{"formula": "PbY₂I₂", "sg": "R-3m", "xc": "r²SCAN+rVV10", "formation energy per atom [eV atom⁻¹]": -1.3}
{"formula": "rutile SnO2", "sg": "P42/mnm", "case": "S on O's site", "xc": "r²SCAN with HSE06 band edges", "ZPL energy for electron capture by the +1 charge state [eV]": 1.71, "lattice reorganization energy λ (e⁻ capture, initial q = +1) [eV]": 0.70, "avg. phonon energy (e⁻ capture at q = +1) [meV]": 57, "S (Huang–Rhys, lower bound) for e⁻ capture at q = +1": 12.3, "classical energy barrier to non-radiative electron capture by the defect in charge state +1 [eV]": 0.36, "emission peak energy for radiative electron capture in charge state +1 [eV]": 1.01}
{"formula": "wurtzite MgSe", "sg": "P63mc", "case": "(21-30) surface, ending in MgSe over MgSe", "xc": "r²SCAN+rVV10", "half the trace of the surface stress tensor (tensile positive) [N/m]": 0.2}
{"formula": "zinc-blende beryllium selenide", "sg": "F-43m", "case": "beryllium-site lithium (Li_Be), in the growth that favours it most", "xc": "r²SCAN with HSE06 band edges", "remark": "further charges may be stable", "defect formation enthalpy with the Fermi energy at midgap [eV]": 0.15}
{"formula": "yttrium scandate (011)", "sg": "Ibca", "case": "top layer O, then YO, from the bulk band edges", "xc": "DFT-r2SCAN", "VBM depth below vacuum [eV]": 5.5}
{"formula": "CsHoCdTe3", "sg": "Cmcm", "case": "Te vacancy, site 8f at 0 0.38 0.54", "xc": "DD-RSH-CAM", "remark": "further charges may be stable; 4f levels left out", "charge-state transition level (2+/0) referenced to the VBM [eV]": 0.92, "charge-state transition level (2+/0) under the CBM [eV]": 1.63}
{"formula": "high-temperature germanium diselenide", "case": "selenium-site nitrogen (N_Se), site 4e at 0.43 0.17 0.4", "xc": "r²SCAN+rVV10 with HSE06 band edges", "FWHM at 300 K of the luminescence from electron capture by a centre of charge 0 [eV]": 0.37}
{"formula": "Ba5Se4S", "sg": "Immm", "case": "Ba vacancy, site 2a at 0 0 0", "xc": "r²SCAN+rVV10 with HSE06 band edges", "remark": "further charges may be stable", "ZPL energy for electron capture by the -1 charge state [eV]": 2.01, "lattice reorganization energy λ (e⁻ capture, initial q = -1) [eV]": 0.40, "avg. phonon energy (e⁻ capture at q = -1) [meV]": 16, "S (Huang–Rhys, lower bound) for e⁻ capture at q = -1": 24.3, "classical energy barrier to non-radiative electron capture by the defect in charge state -1 [eV]": 1.63, "emission peak energy for radiative electron capture in charge state -1 [eV]": 1.61}
{"formula": "C₂₄H₂₄Cl₆Cu₂N₄O₈ (001)", "sg": "P-1", "case": "top layer H (out of CuO₂H₃), then C, N, H (out of CH), CCl, a half-occupied layer of H and N, from the bulk band edges", "xc": "DFT-HSE06", "electron affinity (EA) [eV]": 2.8}
{"formula": "aluminum fluoride", "sg": "Cmcm", "case": "aluminum-site silicon (Si_Al), site 8d at 0.25 0.25 0", "xc": "r²SCAN with HSE06 band edges", "charge-state transition level (+/-) referenced to the VBM [eV]": 8.60, "charge-state transition level (+/-) under the CBM [eV]": 1.65}
{"formula": "Rb₂Mn₃O₄ (110)", "sg": "C2/c", "case": "top layer Rb, then O", "xc": "r²SCAN+U", "Δz of surface Rb (positive away from the slab center) [Å]": -0.09}
{"formula": "HfZrO4", "sg": "Pc", "case": "Si on Hf's site next to Ta on Hf's site, an ordered alloy", "xc": "PBE0", "remark": "some electrons of Si_Hf–Ta_Hf(-4) may be the host's own; Si_Hf–Ta_Hf(-4) may not be converged", "metastable charge-state transition level (3-/4-) referenced to the VBM [eV]": 5.71}